Simulation summary

crystal, symmetry, system, method, result
ZrTi2Se6, -, "neutral Se vacancy (next to 1 Ti and 2 Zr) in a sheet, 27-atom cell", HSE, theoretical widest gap near the Fermi level 0.956 eV; theoretical gap between filled and empty levels 0.025 eV
CoCu₇, #10, "gold at the copper position (site 4 of 5), 1 of 28 replaced", r²SCAN, density of states within about 0.4 eV of the Fermi level 0.396 states/eV per atom; spin polarisation near the Fermi level -29.04 %; net spin moment of the cell 7.1 μB; largest spin moment on one atom 1.857 μB